hexagonal Mg2FeGa3 (P63/mmc, No. 194) by PBEsol => lowest optical phonon frequency at Γ (imaginary shown as negative) 59.69 cm-1
tetragonal CrPd5P (P4/mmm, No. 123) by r²SCAN => average DOS within approximately ±0.4 eV of the Fermi level 0.625 states/eV per atom, spin polarization near the Fermi level 65.41 %, highest spin moment of any atom 3.619 μ_B
tetragonal K3NO3 (I4cm, No. 108), Sr substitutional on K (6-fold site), 16.7% Sr by HSE06 => calculated gap between the highest occupied and lowest unoccupied levels 0.000 eV, cell spin magnetic moment 1 μ_B, highest spin moment of any atom 0.243 μ_B
(10-10)-oriented hexagonal Y3MnAl3Si2 surface (P-62m, No. 189), 17.7 Å film by HSE06 (remark: not the ground state; doubtful: it includes the strain energy of another functional's geometry) => surface energy γ 1.4 J/m2
(11-20)-oriented hexagonal KICl2 surface (P63/mmc, No. 194), 12.5 Å film by HSE06 => conduction band minimum below the vacuum level 3.3 eV
tetragonal ordered AlP0.4Sb0.6 (I-4m2, No. 119), neutral Cu at an interstitial site, 50-atom cell by r²SCAN => greatest distance moved by any host atom 0.121 Å
BaSr2Mg (C2/m) by r²SCAN => a 8.585 Å, cell length b 8.585 Å, lattice parameter c 11.51 Å
Ir4Rh (C2/m), Pd substituting for Rh, 1 in 6 by r²SCAN => a 8.583 Å, cell length b 3.836 Å, lattice parameter c 6.068 Å, doped-site bond distance d_avg, averaged over the 12 nearest neighbours 2.733 Å, lattice volume change on a per-atom basis 0.240 %